Within LDA + Kubo-Greenwood on PBEsol geometries, random substitution of copper by ruthenium in Al2Cu in I4/mcm, No. 140 (19% of Cu sites, equivalent to 6.2 per 100 total lattice sites, no thermal vibrations, isotropic average) is found to have a residual resistivity ρ0 of 32.9 micro-ohm cm and a residual resistivity per unit defect concentration of 5.3 μΩ cm per % of sites.
Within LAK on r2SCAN geometries, an O atom (bonded to 3 Ga at 1.85 to 1.95 Å) in amorphous oxide with a metal composition of In:Ga:Zn = 1:4:1 (defect-free, melt-quenched sample 7) (remark: such values missed their lab check; a learned potential made the glass) is found to have a ¹⁷O C_Q of 6.26 MHz.
the gas-phase protolysis RuHF4 + H2 → RuH2F3 + HF was studied in ωB97M-V//ωB97X-D3(BJ) (remark: this method missed its lab check on activation energies; spin-contaminated), where its doublet TS enthalpy relative to isolated reactants (T = 298 K) equals 182.7 kJ/mol.
A substitutional Ag impurity at the In site in GaInZnO4 in R3m, No. 160 (ordered structure, neutral defect with 2 unpaired electrons, defect concentration 1×10²⁰ cm⁻³, T = 300 K, RTA) was studied in PBEsol (partly with r2SCAN force constants) + T-matrix and Boltzmann transport (remark: the same calculation in r2SCAN missed its lab check; leaves out scattering by the defect's spin or reorientation; the change in the bonds probably reaches beyond the atoms calculated; the real, disordered material conducts heat much less well), where its 50% accumulation frequency of the lattice thermal conductivity equals 1.7 THz and its phonon mean free path ℓ at which the normalised accumulated κ is 50% equals 180 nm.
A substitutional Bi impurity at the Ga site in monoclinic Ga2O3 (on Ga bonded to 6 O at 2.00 Å on average, magnetization 1 μB per cell at charge +1 and 0 μB per cell at charge 0) was studied in DD-r2SCAN (remark: such values missed their lab check), where its free-to-bound emission linewidth at 0 K (electron capture in charge state +1) equals 0.57 eV.
the reaction Rh(MeCp)(chd)* → Rh(MeCp)* + chd* on Rh(211) precovered with 7.9 O per nm² (1.78 nm² cell, chd: 1,3-cyclohexadiene) was studied in r2SCAN+rVV10//rev-vdW-DF2 (remark: the same calculation in rev-vdW-DF2 missed its lab check on clean surfaces' barriers; the barrier may be too high, as the path starts above the reactants' lowest state; the surface itself rearranges; the layer rearranges into a higher form than its reference, and a lower one may exist; the slab's lower magnetic state isn't used), where its ETS relative to the gas-phase reactant equals -0.95 eV.
the aqueous cleavage of the In-N bond of InCl2(H2O)-NHIn(OH)2(H2O) (a cluster model of InN) by HF2⁻ (3 further explicit waters, etchant at 1 mol/L, a path on which the metal first binds the new group) was studied in ωB97M-V/SMD//B3LYP-D4 (remark: this method missed its lab check; the metal has fewer neighbors than in many solids, so may react far more easily than its film; the metal may hold too few waters; ωB97M-V's barriers on metals are below measured ones; forms with a further bridge, which can be much lower, were left out), where its gas-phase electronic contribution to the activation free energy at 25 °C equals 22.5 kJ/mol, its implicit-solvent correction to the activation free energy at 25 °C equals 46.4 kJ/mol, its contribution of the zero-point energy change to the free energy of activation at 25 °C equals -3.4 kJ/mol, its thermal enthalpy term ΔH‡_therm of the Gibbs energy of activation at 25 °C equals -3.4 kJ/mol and its −TΔS‡ at 25 °C equals 7.2 kJ/mol.
Vacancy-mediated migration of Rh in VN in P-6m2, No. 187 (on the V sublattice, in a pair with one V vacancy) was studied in optB86b-vdW on r2SCAN geometries (remark: not checked against measurements), where its solute–vacancy binding enthalpy at 0 K (positive when the pair is bound) equals 0.71 eV.
Within RPBE, an As dangling bond (backed by one As, one Ga and one In) near the interface of Al2O3 on As-terminated In0.5Ga0.5As(001) (1.4 Å into the In0.5Ga0.5As from interface 2, the lower As-terminated (001) face of In0.5Ga0.5As against Al2O3, total charge 0, reaction: among the atoms of As-H + HF, a step that breaks As-H, As-H and Al-F and forms As-F and H-H) (remark: one path at one site in one model; a more direct path may be much lower; more than one step, with one saddle converged; no saddle lies above both ends; not checked against measurements) is found to have a ΔE‡ (forward) of 1.79 eV.
Within r2SCAN ΔSCF, a Cu interstitial paired with a substitutional Sc impurity at the Hf site in baddeleyite-type HfO2 (charge -2, atom: Cu with 4 O at 1.94 to 2.43 Å, 1 Sc at 2.55 Å and 4 Hf at 2.55 to 2.84 Å, part of the defect) (remark: such values missed their lab check, which had only other elements) is found to have a Cu 2p core-level shift with respect to Cu_Hf in the -3 charge state of 2.09 eV, an initial-state Cu 2p binding-energy shift with respect to the Cu_Hf defect with charge -3 of 2.83 eV and a final-state component of the Cu 2p CLS (vs. Cu_Hf with q = -3) of -0.74 eV.
P on N's site next to interstitial Ga in wurtzite GaN in P63mc (net spin 0 μB at charge +3 and 1 μB at charge +2, in a metastable form at charge +2) was studied in DD-r2SCAN (remark: one charge is never the lowest (negative U)), where its (2+/3+) CTL above the VBM equals 2.42 eV and its (2+/3+) CTL below the CBM equals 1.27 eV.
Within r2SCAN+rVV10, the etch step (*Ge)2(*GeH)Ge• + CCl4(g) → (*Ge)2(*GeH)GeCl + CCl3(g) (the dangling bond taking Cl from CCl4) on Ge(100)-(2×1), with one H on each dimer atom (1.28 nm² cell) is found to have a change in surface-normal dipole per cell at the TS vs. the pre-reaction surface (outward positive) of -0.11 e Å, a partial atomic charge (Hirshfeld) of the reacting Ge in the transition structure of 0.03 e, a partial atomic charge (Hirshfeld) of the reacting C in the transition structure of 0.09 e, a partial atomic charge (Hirshfeld) of the reacting Cl in the transition structure of -0.07 e and a post-reaction outward dipole of the simulation cell minus that of the pre-reaction surface (any gas-phase product excluded) of -0.20 e Å.
Within r2SCAN with semicore states, an O atom (bonded to 1 In and 3 Zn at 1.97 to 2.09 Å) in amorphous In-Zn-O with In:Zn = 1:3 (defect-free, melt-quenched sample 7) (remark: such values missed their lab check; a learned potential made the glass) is found to have a ¹⁷O C_Q of 3.52 MHz.
Within rev-vdW-DF2, the Mo/Si-terminated tetragonal MoSi2(110) surface with subsurface interstitial H (H coverage 9.3 atoms/nm² (5 per cell), most weakly bound atom at its most stable subsurface site within 2.15 Å of the surface, the rest staying adsorbed) (remark: this method missed its lab check on pure metals; reference state: metastable, as a structure with two adatoms bonded lies lower) is found to have a relative energy (on-surface hydrogen taken as zero) of 1.06 eV.
A substitutional Si impurity at the Ge site paired with a substitutional Al impurity at the Ge site in rutile GeO2 in P42/mnm, No. 136 (charge 0, spin 1/2, about Cs symmetry, nucleus: Ge with 6 O at 1.83 to 2.02 Å, 2.02 Å from the atom with the most spin) was studied in r2SCAN on HSE06 geometries (remark: the isotropic part lacks core polarization), where its isotropic ⁷³Ge hyperfine constant equals 6.96 MHz and its ⁷³Ge axial hyperfine parameter b (defined by A∥ = a + 2b) equals 0.26 MHz.
Within r2SCAN on HSE06 geometries, a substitutional Cl impurity at the C site paired with a substitutional B impurity at the C site in 4H-SiC in P63mc, No. 186 (4H polytype, charge +1, spin 1/2, on the hexagonal site of C and the quasi-cubic site of C, about Cs symmetry, nucleus: C with 4 Si at 1.83 to 1.91 Å, 1.83 Å from the atom with the most spin, mean of 2 alike) (remark: in a test radical the isotropic part was over 25% off the all-electron value) is found to have an A_iso(¹³C) of 34.4 MHz and a b(¹³C) (where A∥ = a + 2b) of 2.19 MHz.
An In atom (bonded to 4 O; to 6 O without the defect; 2.04 Å from the defect) at an O vacancy (charge 0; the missing O was bonded to 2 In and 2 Ga; nearest metals Ga at 1.7 Å, Ga at 1.8 Å, In at 2.0 Å, In at 2.4 Å and In at 3.5 Å) in amorphous In-Ga-Zn oxide (In:Ga:Zn = 3:2:1) was studied in LAK on r2SCAN geometries (remark: such values missed their lab check, which had only other elements; a learned potential made the glass; includes a lasting rearrangement of the glass; the sign means little, as η is near 1), where its quadrupole coupling constant C_Q of ¹¹⁵In equals -298 MHz.
Within DD-r2SCAN, a substitutional Na impurity at the Al site in alpha-Al2O3 in R-3c, No. 167 (spin state with total moment 2 μB for defect charge +2 and 3 μB for defect charge +1, metastable form of the defect at charge +1) (remark: the spin is unsure; a lower electronic state was found; such values missed their lab check) is found to have a vertical emission energy for recombination of a conduction band electron with the defect in charge state +2 of 3.62 eV and a vertical photoionization energy for hole emission from charge state +2 of 6.53 eV.
Within rev-vdW-DF2, SiH4 on a C54 TiSi2(131) surface terminated by both Si and Ti atoms (indexed with a < b < c) (remark: some starts fell apart, so it may be short-lived) is found to have a ΔZPE_ads of 0.03 eV, a net Bader charge of the adsorbate of -0.55 e, a ΔΦ (after minus before adsorption) at one adsorbate per 1.11 nm² of 0.19 eV and a maximum harmonic vibrational wavenumber of the adsorbate of 2127 cm⁻¹.
Within TASK on r2SCAN geometries, O-substituted GaP (F-43m, P-site dopant fraction 6.25%, dopant concentration 1.5×10²¹ cm⁻³) (periodic charge-neutral doping, pristine r2SCAN lattice constants, SOC not included) (remark: not checked against measurements) is found to have a height of the L valley above the bottom of the conduction band in the pure host of 0.239 eV and an energy of the Γ valley above the CBM (undoped) of 0.808 eV.
Al3Ni in Pnma, No. 62 (Fe3C-type structure (c < a < b), (010)[100] shear, other stress components relaxed) was studied in RPBE (remark: not checked against measurements), where its engineering shear strain at peak shear stress equals 20.1 %.
Within harmonic transition-state theory on r2SCAN+rVV10//rev-vdW-DF2, the bond-breaking step CH3OH* → CH2OH* + hydrogen adatom on molybdenum (321) with a preadsorbed C6H6 density of 1.2 nm⁻² (1.67 nm² surface supercell) (remark: the same calculation in rev-vdW-DF2 missed its lab check on clean surfaces' barriers; any barrier to entering the layer is left out) is found to have a common logarithm of the reaction probability per surface collision from the gas phase at 300 °C, layer blocking not included of -0.1.
Within harmonic transition-state theory on rev-vdW-DF2, the reaction CH3CH(CH3)CH3* → CH3CH(CH2)CH3* + H* on Al-terminated γ-TiAl(110) precovered with 4.4 Al(CH3) per nm² (1.37 nm² surface supercell) (remark: this method missed its lab check on clean surfaces' barriers) is found to have a log10(k1/s⁻¹), forward step, T = 200 °C of -5.1, a log10(k1/s⁻¹), forward step, T = 300 °C of -2.2, a log10(k1/s⁻¹), forward step, T = 400 °C of -0.1, a log10 of the site-normalized backward rate constant in s⁻¹ at unit coverages, 300 °C of 5.4 and a common logarithm of the reaction probability per surface collision from the gas phase at 300 °C, layer blocking not included of -15.1.
Within ωB97X-D3(BJ), the gas-phase ligand exchange WOF4 + CH3C(O)OH → WO(CH3C(O)O)F3 + HF is found to have an entropy of reaction at 298 K and 1 bar of -28.1 J/(mol K) and a ΣZPE(products) − ΣZPE(reactants) of -7.4 kJ/mol.
Within DFT-HSE06, a substitutional Os impurity at the Al site in 2H-AlN (charge -2, spin 3/2, about C3v symmetry, nucleus: Al with 4 N at 1.83 to 1.91 Å, 3.36 Å from the atom with the most spin, mean of 3 alike) is found to have a ²⁷Al CQ of -4.82 MHz, a quadrupolar asymmetry parameter ηQ of 0.01, a local spin population from Voronoi analysis of 0.011 electrons, a s-projected spin magnetization within the atom's PAW sphere of 0.002 electrons, an integrated p spin density inside the atomic PAW sphere of 0.003 electrons and a d-orbital spin population in the atom's PAW sphere of 0.003 electrons.
Within DFT-HSE06, a S substitutional paired with a N substitutional in cubic diamond (C) (most stable geometry for each charge state) is found to have a lowest eigenvalue of the elastic dipole tensor in charge state +2, with the Fermi level at the VBM (positive for lattice expansion) of 19.3 eV, a median eigenvalue of Pij for q = +2 and EF = Ev (positive = lattice expansion) of 19.3 eV and a maximum principal elastic dipole, charge +2, EF − E_VBM = 0 (positive for expansion) of 37.3 eV.
The removal of one surface atom as PO(g) on initially unpassivated InP(110) with oxygen adsorbed to an areal density of 12.2 atoms/nm² (surface unit cell of 1.47 nm²) was studied in HSE06//r2SCAN+rVV10 (remark: not checked against measurements; a rebuilt layer, which a real surface needn't reach; an upper bound), where its removal energy at the easiest site found, with any ligands taken from the surface equals 6.17 eV.
Within RPBE ΔSCF on r2SCAN+rVV10 geometries, a surface Cu atom (bonded to 8 Cu, and to Si of the adsorbate; level with the adsorbate-free surface's top heavy atom) beside reacted SiHCl3 (split into Cl2HSi (on Cu) and Cl (on Cu)) on bare Cu(100) surface (adsorbate coverage of 0.99 per nm²) (remark: its lab check passed, but had no case like this; other products may be lower) is found to have an EB(Cu 2p3/2) (EF = 0, calibrated to one experimental line) of 932.89 eV and a ΔEB(Cu 2p3/2) relative to the substrate line of 0.08 eV.
Within DFT-r2SCAN, Ag→Ir substitution (Ag in place of Ir) at the Σ3 (112)[1-10] symmetric tilt GB in CsCl-structure IrAl (replacing the most tightly squeezed iridium atom, one solute atom for every 0.88 nm²) (remark: not checked against measurements) is found to have an E_seg relative to a substitutional site in bulk IrAl (negative if bound) of -0.10 eV.
The band of the rock of CH3 bonded to C (mixed with the twist of CH2 bonded to C and Zn; the highest in wavenumber of 4 such; one mode per cell) at the reacting site before the step ZnEt* → Zn* + Et* (earlier: ZnEt2 dissociates at its bond to Et) on pristine Ru(0001) (1.0 nm² supercell) was studied in rev-vdW-DF2 (remark: such values missed their lab check in r2SCAN+rVV10), where its harmonic vibrational frequency equals 1200 cm⁻¹.
Within G0W0@ωB97X-D3(BJ)//ωB97X-D3(BJ), gaseous CuFCl (name: chlorofluorocopper) (remark: not checked against measurements) is found to have a binding energy of occupied level 13, counted from the highest, with levels of like energy grouped of 35.5 eV.
Within DFT-HSE06, Ge on La's site next to N on O's site in hexagonal La2O3 in P-3m1 (in its lowest form at each charge) (remark: not checked against measurements) is found to have a (2+/3+) CTL above the VBM of 1.75 eV.